Within PBEsol+SOC, divanadium nitride (I41/amd, No. 141) is found to have an electronic density of states near the Fermi level (within about 0.2 eV) of 0.877 states/eV per atom.
Within SCAN, VW2 (P21/m, No. 11) is found to have an electronic density of states near the Fermi level (within about 0.2 eV) of 0.583 states/eV per atom.
CaMg2Ge2 (I4/mmm, No. 139) (on the lattice of BaMg2Ge2) was studied in r2SCAN, where its electronic density of states near the Fermi level (within about 0.2 eV) equals 0.262 states/eV per atom.
YZnAl4 (F-43m) was studied in PBEsol, where its electronic density of states near the Fermi level (within about 0.2 eV) equals 0.688 states/eV per atom.
Within LDA (VWN), cubic perovskite SrTaO3 (+1.5% biaxial strain in the (110) plane) is found to have an electronic density of states near the Fermi level (within about 0.2 eV) of 0.233 states/eV per atom.
DyNi2Pb (Fm-3m) was studied in PBEsol+SOC, where its electronic density of states near the Fermi level (within about 0.2 eV) equals 2.127 states/eV per atom, its maximum local spin moment equals 4.618 μB and its maximum absolute local orbital moment equals 2.804 μB.
Within r2SCAN, WCo7 (Fm-3m, No. 225) (+2% biaxial strain in the (001) plane, other dimensions held) is found to have an electronic density of states near the Fermi level (within about 0.2 eV) of 1.075 states/eV per atom, a near-E_F spin polarization of -13.22 % and a maximum local spin moment of 2.086 μB.
Within r2SCAN, RuIrNi3Al5 (P4mm, No. 99) is found to have an electronic density of states near the Fermi level (within about 0.2 eV) of 0.427 states/eV per atom.